DFT results

* Ga2AlSb3 (I-4m2), -3% biaxial strain in the (001) plane, other dimensions held: PBEsol average nearest-neighbor distance ⟨dNN⟩ 2.599 Å, minimum distance from Ga to its nearest neighbors 2.595 Å, longest center-to-vertex distance in the Ga coordination polyhedron 2.598 Å